At the DFT-PBEsol level, a boron substitutional on selenium (site 1 of 2) in Sc8As3PSe4 (R-3m) (sublattice concentration 1/8) shows a substitution energy of 3.3 eV.
According to BLYP, an aluminum substitutional on germanium in IrNiGe2Si2 (R-3m) (sublattice concentration 1/8) (remark: doubtful: it includes the strain energy of another functional's geometry) has a substitution energy of -1.5 eV.
According to DFT-HSE06, Ga substituting for Sc in ScInF4 (P-1) (1 in 6) has a substitution energy of 5.6 eV.
At the MS1 level, an arsenic substitutional on antimony in Mg2InSbN4 (Pmn21) (sublattice concentration 1/4) (remark: doubtful: it includes the strain energy of another functional's geometry) shows a substitution energy of -0.5 eV.